Task: estimate the DFT-PBE result for Al2S3 (dialuminum trisulfide) (space group R-3c).
Answer: volume 17.6 A^3/atom

Q: What does DFT-PBE give for FePtPdNi (space group Cmmm) (biaxial ε_∥ = +1.5%, (001) plane)?
A: The volume is 13.9 A^3/atom.

Task: estimate the PET-OMAD-S+D3(BJ) (machine-learned potential) result for In8Te3Se3S2 (space group Pm).
Answer: formation energy from the elements -0.37 eV atom⁻¹

Q: What does DFT (LDA) give for InAlSe2Te (space group Cm) (+1.5% [100] uniaxial strain)?
A: The near-Fermi-level density of states (DOS, window half-width ≈ 0.2 eV) is 0.131 states/eV per atom.